{"formula": "hcp titanium", "xc": "HSE06", "electronic density of states near the Fermi level (within about 0.2 eV) [states/eV per atom]": 0.564, "⟨vF⟩ [10⁵ m/s]": 4.212}
{"formula": "PbSiSn₂", "sg": "P3m1, No. 156", "xc": "HSE03", "electronic density of states near the Fermi level (within about 0.2 eV) [states/eV per atom]": 0.138}
{"formula": "AuMoZr₂", "sg": "P4/mmm, No. 123", "case": "shear strain of +0.75% between the [100] and [001] directions", "xc": "HSE06", "electronic density of states near the Fermi level (within about 0.2 eV) [states/eV per atom]": 0.611, "⟨vF⟩ [10⁵ m/s]": 4.680, "elastic strain energy [meV atom⁻¹]": -0.102, "shearing stress (τ) [GPa]": 0.028}
{"formula": "LaPdSi", "sg": "I4₁md, No. 109", "case": "+2.25% [110] uniaxial strain, lateral dimensions fixed", "xc": "r2SCAN+SOC", "electronic density of states near the Fermi level (within about 0.2 eV) [states/eV per atom]": 0.587, "elastic strain energy [meV atom⁻¹]": 4.590, "tension-positive uniaxial stress [GPa]": 2.880}
{"formula": "HfTi2Au", "sg": "P4/mmm", "xc": "r2SCAN+SOC", "electronic density of states near the Fermi level (within about 0.2 eV) [states/eV per atom]": 0.904, "⟨vF⟩ [10⁵ m/s]": 2.201}
{"formula": "B2 PtSc", "sg": "Pm-3m, No. 221", "xc": "PBEsol", "electronic density of states near the Fermi level (within about 0.2 eV) [states/eV per atom]": 0.631, "⟨vF⟩ [10⁵ m/s]": 6.923, "Voigt–Reuss–Hill shear modulus [GPa]": 44.37, "E_VRH [GPa]": 121.4, "elastic stiffness coefficient c11 [GPa]": 191.0, "elastic stiffness coefficient c12 [GPa]": 133.6}
{"formula": "NbTiVW", "sg": "F-43m, No. 216", "xc": "PBEsol", "electronic density of states near the Fermi level (within about 0.2 eV) [states/eV per atom]": 1.631, "⟨vF⟩ [10⁵ m/s]": 3.917}
{"formula": "Ir₂La₂Zn", "sg": "Immm, No. 71", "case": "with the lattice vectors of La₂Ni₂Zn", "xc": "LDA", "electronic density of states near the Fermi level (within about 0.2 eV) [states/eV per atom]": 0.719}
{"formula": "MAX-phase CGaTa₂", "xc": "GAM", "electronic density of states near the Fermi level (within about 0.2 eV) [states/eV per atom]": 0.352, "ΔE (vs. R3m phase) [meV atom⁻¹]": 4.82}
{"formula": "AlBa", "sg": "Cmcm, No. 63", "xc": "LDA", "electronic density of states near the Fermi level (within about 0.2 eV) [states/eV per atom]": 1.185, "⟨vF⟩ [10⁵ m/s]": 2.755}
{"formula": "CoFeGaHf", "sg": "F-43m, No. 216", "xc": "AM05", "electronic density of states near the Fermi level (within about 0.2 eV) [states/eV per atom]": 0.211, "⟨vF⟩ [10⁵ m/s]": 2.402}
{"formula": "CdPbSb₄Sn₂", "sg": "I-4, No. 82", "xc": "rSCAN", "electronic density of states near the Fermi level (within about 0.2 eV) [states/eV per atom]": 0.317}
{"formula": "RhV", "sg": "Cmmm, No. 65", "xc": "vdW-DF", "electronic density of states near the Fermi level (within about 0.2 eV) [states/eV per atom]": 0.867, "⟨vF⟩ [10⁵ m/s]": 2.571}
{"formula": "tantalum digermanide", "sg": "P4/nmm, No. 129", "xc": "PBEsol+SOC", "electronic density of states near the Fermi level (within about 0.2 eV) [states/eV per atom]": 0.381}
{"formula": "BaCaCu4Si4", "sg": "Cmmm", "xc": "PBEsol", "electronic density of states near the Fermi level (within about 0.2 eV) [states/eV per atom]": 0.379, "Voigt–Reuss–Hill shear modulus [GPa]": 50.47, "E_VRH [GPa]": 128.3, "Poisson's ratio (Hill)": 0.271, "polycrystalline longitudinal sound velocity [km s⁻¹]": 5.499, "transverse sound velocity vt of the polycrystalline aggregate [km s⁻¹]": 3.084}
{"formula": "AgAuMgZr", "sg": "F-43m, No. 216", "xc": "TM", "electronic density of states near the Fermi level (within about 0.2 eV) [states/eV per atom]": 0.447, "⟨vF⟩ [10⁵ m/s]": 4.886}
{"formula": "RhTaZr₂", "sg": "P4/mmm, No. 123", "case": "with the lattice vectors of Ti₂TaRh", "xc": "WC", "electronic density of states near the Fermi level (within about 0.2 eV) [states/eV per atom]": 0.778, "⟨vF⟩ [10⁵ m/s]": 4.558}
{"formula": "Nb₂PdSi₂", "sg": "Immm, No. 71", "case": "+1.5% [100] uniaxial strain, lateral dimensions fixed", "xc": "r2SCAN", "electronic density of states near the Fermi level (within about 0.2 eV) [states/eV per atom]": 0.305, "elastic strain energy [meV atom⁻¹]": 3.408, "tension-positive uniaxial stress [GPa]": 4.745}
{"formula": "AlGa₄Pt₂Sr", "sg": "Amm2, No. 38", "case": "with the lattice vectors of SrMgPt₂Ga₄", "xc": "OFR2", "electronic density of states near the Fermi level (within about 0.2 eV) [states/eV per atom]": 0.378}
{"formula": "NbW2", "sg": "Cmme", "xc": "r2SCAN", "electronic density of states near the Fermi level (within about 0.2 eV) [states/eV per atom]": 0.459, "unscreened plasma energy averaged over polarisation directions [eV]": 6.334, "orientationally averaged ρλ figure of merit [10⁻¹⁶ Ω m²]": 9.797}
{"formula": "Cd₃O₅Sr₂", "sg": "Immm, No. 71", "case": "with the lattice vectors of Sr₂Zn₃O₅", "xc": "mBEEF", "electronic density of states near the Fermi level (within about 0.2 eV) [states/eV per atom]": 0.071}
{"formula": "LaSc₂Si₃", "sg": "P4/mmm, No. 123", "case": "with the lattice vectors of LaSc₂Al₃", "xc": "r2SCAN", "electronic density of states near the Fermi level (within about 0.2 eV) [states/eV per atom]": 0.818, "unscreened plasma energy averaged over polarisation directions [eV]": 3.693, "Drude plasma frequency for light polarized in the basal plane [eV]": 3.979, "bare c-axis plasma frequency ωp,c [eV]": 3.041, "orientationally averaged ρλ figure of merit [10⁻¹⁶ Ω m²]": 15.03, "ρλ perpendicular to the c-axis [10⁻¹⁶ Ω m²]": 12.99}
{"formula": "IrSnTe₄", "sg": "C2/m, No. 12", "case": "uniaxial strain ∥ [001]: +4.5%", "xc": "r2SCAN+SOC", "electronic density of states near the Fermi level (within about 0.2 eV) [states/eV per atom]": 0.385}
{"formula": "HNb₂", "sg": "C2/m, No. 12", "xc": "HSE06", "electronic density of states near the Fermi level (within about 0.2 eV) [states/eV per atom]": 0.432, "⟨vF⟩ [10⁵ m/s]": 6.279}
{"formula": "ScCuSi", "sg": "P63/mmc", "case": "-1.6% biaxial strain in the (0001) plane", "xc": "HSE06", "electronic density of states near the Fermi level (within about 0.2 eV) [states/eV per atom]": 0.283, "elastic strain energy [meV atom⁻¹]": 6.466, "⟨σ∥⟩ (tension positive) [GPa]": -4.208}
{"formula": "Cu₅Mo", "sg": "Cmmm, No. 65", "xc": "PBEsol", "electronic density of states near the Fermi level (within about 0.2 eV) [states/eV per atom]": 0.522}
{"formula": "hexagonal iron germanide", "sg": "P6/mmm, No. 191", "observed": "ordered moment 1.7 μB (hexagonal, for Fe, neutron diffraction)", "xc": "vdW-DF-cx", "electronic density of states near the Fermi level (within about 0.2 eV) [states/eV per atom]": 0.806, "spin polarization near EF [%]": -53.12, "largest atomic spin magnetic moment [μ_B]": 1.364}
{"formula": "GeSn", "sg": "Pmma, No. 51", "xc": "TM", "electronic density of states near the Fermi level (within about 0.2 eV) [states/eV per atom]": 0.082}
{"formula": "AgCuRhSi", "sg": "F-43m, No. 216", "case": "with the lattice vectors of IrRhCuSi", "xc": "LDA (VWN)", "electronic density of states near the Fermi level (within about 0.2 eV) [states/eV per atom]": 0.434, "⟨vF⟩ [10⁵ m/s]": 7.462}
{"formula": "Ba₂SiZn", "sg": "R3m, No. 160", "case": "with the lattice vectors of Ba₂AuSi", "xc": "LDA", "electronic density of states near the Fermi level (within about 0.2 eV) [states/eV per atom]": 0.727, "⟨vF⟩ [10⁵ m/s]": 2.724}
{"formula": "In₄MgPd₂Sr", "sg": "Immm, No. 71", "xc": "HISS", "electronic density of states near the Fermi level (within about 0.2 eV) [states/eV per atom]": 0.325}
{"formula": "W4Pd", "sg": "Fmmm", "xc": "HSE06", "electronic density of states near the Fermi level (within about 0.2 eV) [states/eV per atom]": 0.469}